Simulation summary

compound	space group	theory	V/N [Å³ per atom]
ordered Mg1.5Zn0.5GeO4	R-3m	DFT (r2SCAN)	10.1
Ga4PN2Sb	Pm	DFT (r2SCAN)	16.7
NiMoP2	P6_3/mmc	vdW-DF2	14.8
CsAgPtF6	P312	rev-vdW-DF2	21.5